{"compound": "(101) surface of α-cristobalite SiO2 with a single-silanol density of 4.9 nm⁻²", "system": "etch step (*O)SiF3 + CF2(g) → SiF3-CF2-*O (CF2 inserting into the Si-O back bond; once the site has reacted with 2 HF), 1.63 nm² cell", "method": "r2SCAN+rVV10", "Si-C distance at the transition state (a bond that the reaction forms) [Å]": 1.88, "O-C distance at the transition state (a bond that the reaction forms) [Å]": 1.72, "scissile Si–O bond length in the transition structure [Å]": 1.86, "lower limit on the imaginary-mode frequency νi at the saddle point [1/cm]": 222}
{"compound": "amorphous InGaZnO4 with 6.9 OH per nm²", "system": "surface O atom (bonded to H and Ga, and to Hf of the adsorbate; 0.7 Å below the adsorbate-free surface's top heavy atom) beside intact adsorbed HfCl4, coverage 0.86 per nm²", "method": "r2SCAN ΔSCF on r2SCAN+rVV10 geometries", "remark": "its lab check passed, but had no case like this; one small patch, and a learned potential made the glass; the surface is metastable, as it has a lower form; a bond of the surface opens", "O 1s binding energy (referenced to the vacuum level of the adsorbate-free surface, calibrated to one measured line) [eV]": 536.83, "oxygen 1s core-electron binding energy shift (ΔCEBE) from the same level in the substrate [eV]": 2.28, "initial-state part of BE(O 1s) − BE(substrate O 1s) [eV]": 0.95, "O 1s final-state shift vs. the substrate line [eV]": 1.33}
{"compound": "isolated slab with 6 metal-atom layers built from bulk ferroelectric Pca21 HfO2 in the (001) orientation", "system": "polar axis c, with 2 × (O replaced by 2 F) on each face per 26 Å² cell, faces named by its polarization as cut", "method": "HSE06 on r2SCAN+rVV10 geometries", "remark": "not checked against measurements", "parent-crystal ΔE vs. bulk monoclinic (P21/c) [meV per cation]": 72.4}
{"compound": "isolated neutral S–Rb atom pair", "system": "lowest electronic state found, relative to the separate atoms", "method": "scalar-relativistic CCSD(T)", "remark": "not checked against measurements", "E_int at R = 1.1 Å [eV]": 82.28, "E_int at R = 1.2 Å [eV]": 54.25, "E_int at R = 1.3 Å [eV]": 35.95, "E_int at R = 1.4 Å [eV]": 24.11, "E_int at R = 1.5 Å [eV]": 16.48, "E_int at R = 1.6 Å [eV]": 11.43}